DFT results

formula, space group, case, functional, result
Ni4GeSi3, Pm, -3% biaxial strain parallel to (001), RPBE, DOS near EF (about ±0.2 eV) 0.307 states/eV per atom
Zr5CN4, R-3m, +1.6% biaxial strain in the (10-10) plane, PBEsol, DOS near EF (about ±0.2 eV) 0.329 states/eV per atom; E_strain 8.861 meV atom⁻¹; average in-plane stress (σxx + σyy)/2 (tensile > 0) 7.425 GPa
hexagonal ditantalum nitride, P-31m, -, vdW-DF-C09, DOS near EF (about ±0.2 eV) 0.344 states/eV per atom
Ba2RuNbO6, P4/mmm, P = 1.5 GPa, PBE, DOS near EF (about ±0.2 eV) 0.286 states/eV per atom; highest spin magnetic moment among all atomic sites 0.000 μB
Pb2SbNbO6, P4/mmm, -, revTPSS, DOS near EF (about ±0.2 eV) 0.212 states/eV per atom
B2 CoAl, Pm-3m, -, rev-vdW-DF2, DOS near EF (about ±0.2 eV) 0.429 states/eV per atom; ⟨vF⟩ 3.195 10⁵ m/s; relative energy vs. the Cm polymorph -238.9 meV atom⁻¹
ZrRuSi2, Pmc21, -, PBEsol, DOS near EF (about ±0.2 eV) 0.471 states/eV per atom
La2AuGe3Si3, Amm2, -, PBE, DOS near EF (about ±0.2 eV) 0.312 states/eV per atom